Simulation summary

formula, space group, case, functional, result
Cu3GeS4, No. 31, -, DFT (PBEsol), ΔH_f -0.37 eV per atom
Ag3Cu5, No. 10, +3% biaxial strain in the (001) plane, r2SCAN meta-GGA, V/N 14.0 Å^3/atom
CsNa2As, No. 160, -, DFT (PBEsol), ΔH_f -0.34 eV per atom
Sn4Ge4SeSTe6, No. 6, +1% biaxial strain in the (001) plane, r2SCAN meta-GGA, V/N 29.2 Å^3/atom
CoIn3, No. 136, +1.6% biaxial strain in the (100) plane, DFT (PBEsol), computed band-gap energy 0.00 eV
HfMo2Si3C6, No. 156, -, PET-OMat-S (machine-learned potential), ΔH_f 0.07 eV per atom
Sc2AgMg, No. 63, -, LDA (VWN), density of states within about 0.2 eV of the Fermi energy 0.995 states/eV per atom
Zr4W, I4/m, on the lattice of Ta4W, r2SCAN meta-GGA, average nearest-neighbor distance 2.737 Å; mean bond length between the Zr site and its 14 nearest neighbours 3.036 Å